- SbTe (space group No. 164), As_Sb center (site 1 of 3), sublattice concentration 1/24: rVV10 substitution energy 0.36 eV
- K2CdSiTe4 (space group No. 121), (100) slab, film 4.2 angstroms in thickness: r2SCAN theoretical smallest direct gap 2.263 eV
- Hf2TeSH2Br2 (space group No. 6): rev-vdW-DF2 energy of mixing from HfSHBr and HfTeHBr in the R3m structure 4.649 meV/atom
- HfTi3VN5 (space group No. 160), Fe_V center, sublattice concentration 1/4: PBEsol (remark: doubtful: two programs disagree under PBEsol) density of states within about 0.4 eV of the Fermi level 0.430 states/eV per atom, net spin moment of the cell 3.943 μB, largest spin moment on one atom 2.901 μB
- Ta15BiGa8C8 (space group No. 156): HSE06 density of states within about 0.4 eV of the Fermi level 0.280 states/eV per atom
- TiNbMo14 (space group No. 65): optB88-vdW density of states within about 0.4 eV of the Fermi level 0.590 states/eV per atom
- Ta4Pd (space group No. 69): r2SCAN-L volume 17.5 Å³ per atom
- Cu2In2Sb (space group No. 12), (100) slab, film 12.9 angstroms in thickness: LDA density of states within about 0.2 eV of the Fermi level 0.453 states/eV per atom
- Cu6MnWSe8 (space group No. 115), neutral Se_Cu center (site 2 of 3), 32-atom simulation cell, with respect to the elemental phases: r2SCAN formation energy 1.75 eV
- Ga3Al5As8 (space group No. 8), neutral V_As center (site 6 of 6), 32-atom simulation cell, with respect to the elemental phases: MACE-MPA-0 (machine-learned potential) formation energy 3.22 eV
- SiSe2 (space group No. 14), S_Se center (site 3 of 4), sublattice concentration 1/32: r2SCAN+D3(BJ) lattice constant a 6.306 Å, lattice constant b 16.98 Å, lattice constant c 6.147 Å, mean distance from the doped site to its 2 nearest neighbours 2.147 Å, change in volume per atom -0.472 %
- In3GaAl2P3Sb2As (space group No. 146): AM05 density of states within about 0.4 eV of the Fermi level 0.070 states/eV per atom